Simulation summary

HSE12s run on Hf2Ta3VC6(100) slab (No. 12), 4.7 Å slab finished: work function φ = 3.6 eV
PBEsol run on La2WMoC3(010) slab (No. 8), 3.4 Å slab finished: work function φ = 2.2 eV
vdW-DF3-opt2 run on Ta3Al2(100) slab (No. 127), 10.4 Å slab finished: work function φ = 4.6 eV
HSE06 run on Nb5Mo3(110) slab (No. 123), 9.1 Å slab finished: work function φ = 4.5 eV
HISS run on Rh4InSn6(100) slab (No. 121), 10.3 Å slab finished: work function φ = 4.5 eV
r2SCAN run on TaW3(010) slab (No. 71), 9.0 Å slab finished: work function φ = 4.7 eV
HSE06 run on Nb2WMo (Fm-3m), (110) surface, 9.0 Å film finished: work function φ = 4.6 eV
r2SCAN run on LuB2C(010) slab (No. 55), 13.5 Å slab finished: work function φ = 3.6 eV
r2SCAN run on Sc4AgCu (P4/mmm), (110) surface, 4.6 Å film finished: work function φ = 3.2 eV
N12 run on CaAg3In(100) slab (No. 107), 6.2 Å slab finished: work function φ = 3.1 eV
r2SCAN run on Ag5Al2(110) slab (No. 139), 10.8 Å slab finished: work function φ = 4.4 eV
optB88-vdW run on RuRh5Al6(001) slab (No. 71), 12.6 Å slab finished: work function φ = 4.7 eV
GAM run on Ti4CrPd3(110) slab (No. 123), 10.3 Å slab (remark: doubtful) finished: work function φ = 3.9 eV
PBEsol run on BaNiGa2(10-10) slab (No. 166), 7.2 Å slab finished: work function φ = 3.4 eV
TM run on fcc cobalt metal(111) slab, 10.0 Å slab finished: work function φ = 5.2 eV [observed: Co (fcc, Fm-3m): work function 5 eV]
N12 run on ScZrPtPd, (110) film, about 9 Å thick finished: work function φ = 3.3 eV
TM run on Cs2NbBr2I4(001) slab (No. 12), 13.1 Å slab finished: work function φ = 4.1 eV
r2SCAN run on Ta4W5 (P-3m1), (10-10) surface, 11.7 Å film finished: work function φ = 4.1 eV
PBEsol run on VW2Cr3(110) slab (No. 123), 4.2 Å slab finished: work function φ = 4.7 eV
r²SCAN+D3(BJ)-ATM run on MoAl(110) slab (No. 227), 4.4 Å slab finished: work function φ = 4.6 eV
r2SCAN run on Co2Pt(100) slab (No. 62), 10.3 Å slab finished: work function φ = 4.6 eV
AM05 run on SrAgBi (Pnma), (001) surface, 12.7 Å film (remark: doubtful) finished: work function φ = 1.8 eV
PBEsol run on Y2SiS(110) slab (No. 141), 9.9 Å slab finished: work function φ = 3.7 eV
PBEsol run on V5Pd7 (C2/m), (110) surface, 10.3 Å film finished: work function φ = 4.7 eV
PBEsol run on Ba2Ag6As5 (I4/mmm), (101) surface, 13.4 Å film finished: work function φ = 4.1 eV
HSE12 run on InSnTe, Ga substituting for Sn in a sheet, 1 in 8 (remark: doubtful) finished: work function φ = 5.3 eV
HSE06 run on Y3PtIn3Sn2(10-10) slab (No. 189), 19.5 Å slab finished: work function φ = 3.4 eV
LDA run on MnIr2Ni6(010) slab (No. 2), 8.5 Å slab (remark: not the ground state; doubtful) finished: work function φ = 5.0 eV
PBEsol run on Pd8SbTe2, (100)-oriented film, ≈7-Å-thick layer, indices in the ordered crystal's lattice basis finished: work function φ = 4.6 eV
r2SCAN run on CrTi2MoN4(11-20) slab (No. 156), 7.0 Å slab finished: work function φ = 3.7 eV
r2SCAN run on Au2CuSn4(110) slab (No. 12), 7.7 Å slab finished: work function φ = 4.3 eV
HISS run on Pd4Au5 (I4/mmm), (100) surface, 8.5 Å film (remark: doubtful) finished: work function φ = 5.1 eV